{"compound": "(001)-oriented LaNiO3/P4mm-KNbO3/LaNiO3 heterostructure with LaO-terminated electrodes under short-circuit boundary conditions", "system": "17 cation planes thick, ending in NbO2, cubic perovskite LaNiO3 strained to fit the film, abrupt single-domain model, at the interface that the polarization points away from", "method": "r2SCAN+rVV10", "remark": "not checked against measurements", "density of atomic contacts across the interface between film-side Nb and electrode-side La [per nm²]": 25.4, "shortest distance from a film niobium atom to an electrode lanthanum atom [angstrom]": 3.61, "mean contact distance d(Nb_film–La_electrode) [angstrom]": 3.61, "density of atomic contacts across the interface between film-side K and electrode-side La [per nm²]": 6.3, "shortest distance from a film potassium atom to an electrode lanthanum atom [angstrom]": 4.26, "mean contact distance d(K_film–La_electrode) [angstrom]": 4.26}
{"compound": "InP", "space_group": "P6_3mc, no. 186", "system": "shear displacement of 1/3[-12-10] across the (10-10) slip plane, between atomic planes 1.20 Å apart, between its closer planes", "method": "HSE06 on r2SCAN geometries", "remark": "not checked against measurements", "unstable stacking fault energy γ_usf with relaxation only normal to the slip plane [mJ/m²]": 1646}